{"compound": "V3B2", "space_group": "P4/mbm, no. 127", "system": "F substituting for B, 1 in 12", "method": "r2SCAN", "substitution energy E_sub [eV]": 0.91}
{"compound": "AgAl6", "space_group": "I4/mmm", "system": "(001) surface, 13.7 Å film", "method": "r2SCAN", "mean NN distance [Å]": 2.854, "vertical distance between the film's topmost and bottommost nuclei [Å]": 12.18, "minimum distance between any two atoms [Å]": 2.846}
{"compound": "Sn2MnZr6", "space_group": "P-62m, no. 189", "system": "neutral Mn antisite on the Sn site, 27-atom cell", "method": "r2SCAN", "mean outward relaxation of the nearest neighbours around the defect [Å]": -0.052, "largest host-atom relaxation distance [Å]": 0.119}
{"compound": "rocksaline MoMgN2", "system": "Ir substituting for Mo, 1 in 8", "method": "PBEsol+DMFT", "largest paramagnetic-state d-shell local moment at long times [Bohr magnetons]": 0.077, "largest instantaneous d-shell magnetic moment [Bohr magnetons]": 1.675}
{"compound": "SnAl2MgO6", "space_group": "R3, no. 146", "method": "PBEsol", "formation enthalpy [eV/atom]": -2.59}
{"compound": "Zn4Sc2MgCa(10-10)", "space_group": "R-3m, no. 166", "system": "5.4 Å film", "method": "HSE06", "calculated energy gap [eV]": 0.00}
{"compound": "Ni3Pd4Co7", "space_group": "P3m1, no. 156", "method": "LDA", "remark": "doubtful: it includes the strain energy of another functional's geometry", "formation enthalpy [eV/atom]": 0.11}
{"compound": "ScZrZn2", "space_group": "P4/mmm", "system": "(110) surface, 11.5 Å film", "method": "r2SCAN", "density of states within about 0.2 eV of the Fermi energy [states/eV per atom]": 0.758}
{"compound": "Hg2Ge2PAs3", "space_group": "C2", "method": "PBEsol", "Hill-averaged shear modulus GH [GPa]": 30.65, "Hill Young's modulus EH [GPa]": 79.30, "Hill-averaged Poisson ratio": 0.294}
{"compound": "AuPd2Y3Mg3", "system": "slab cut parallel to the (10-10) plane, about 13 Å thick (on the ordered crystal's own axes)", "method": "HSE06", "E_vac − EF [eV]": 3.22}
{"compound": "TaSiP", "system": "slab cut parallel to the (100) plane, about 8 Å thick (on the ordered crystal's own axes), with V for the outermost Ta", "method": "r2SCAN", "remark": "doubtful", "E_vac − EF [eV]": 4.92}
{"compound": "InCl3", "system": "Ti substituting for In in a sheet, 1 in 8", "method": "HSE06", "ionisation energy [eV]": 7.20}
{"compound": "Na2B2Se7", "space_group": "P-1", "system": "neutral B vacancy, 44-atom cell, from the pure elements", "method": "r2SCAN", "defect formation energy [eV]": 2.22}
{"compound": "LuY3Si4", "space_group": "Cm, no. 8", "method": "r2SCAN", "calculated energy gap [eV]": 0.00}
{"compound": "CuYSrS3", "space_group": "Cmcm, no. 63", "system": "neutral Sr antisite on the Y site, 36-atom cell, from the pure elements", "method": "HSE06", "remark": "doubtful: it includes the strain energy of another functional's geometry", "defect formation energy [eV]": 2.83}
{"compound": "BeO", "space_group": "P42/mnm", "system": "Pt substituting for Be, 1 in 32", "method": "LDA", "total spin magnetic moment of the cell [Bohr magnetons]": 1.999, "maximum spin magnetic moment on a single atom [Bohr magnetons]": 1.185}
{"compound": "In3Pd2", "space_group": "P-3m1, no. 164", "system": "Li substituting for In (6-fold site), 1 in 18", "method": "PBEsol", "remark": "doubtful", "density of states within about 0.4 eV of the Fermi energy [states/eV per atom]": 0.283}
{"compound": "Pt2Ti2Mg(100)", "space_group": "P4/mbm, no. 127", "system": "3.8 Å film", "method": "optB88-vdW", "E_vac − EF [eV]": 4.25}
{"compound": "SnSSe", "space_group": "P2/m, no. 10", "system": "nanosheet, 1 layer", "method": "r2SCAN+D3(BJ)", "cleaving energy [J m⁻²]": 0.29}
{"compound": "CuAu11Si2", "space_group": "Cm", "system": "far pair", "method": "rMS-RPBEl", "density of states within about 0.4 eV of the Fermi energy [states/eV per atom]": 0.314}
{"compound": "SnCa2Se4(010)", "space_group": "Pbam, no. 55", "system": "5.8 Å film", "method": "HSE06", "mean NN distance [Å]": 2.734, "vertical distance between the film's topmost and bottommost nuclei [Å]": 4.743, "minimum distance between any two atoms [Å]": 2.622}
{"compound": "PdNiRh8Ti6", "space_group": "I4/mmm, no. 139", "method": "PBEsol", "formation enthalpy [eV/atom]": -0.67}
{"compound": "SnInPd6", "space_group": "P-6m2, no. 187", "method": "r2SCAN", "calculated energy gap [eV]": 0.00}
{"compound": "moissanite-6H (SiC)", "system": "Mg substituting for Si (site 3 of 3), 1 in 24", "method": "LDA", "remark": "doubtful: the moment doesn't fit the electron count, so bands are partly filled on this k-mesh", "calculated largest Eg near the Fermi energy [eV]": 1.254, "calculated energy separation between the highest filled and lowest empty states [eV]": 0.000, "measured": "undoped SiC (6H, P63mc): band gap = 3.0 eV (298 K)"}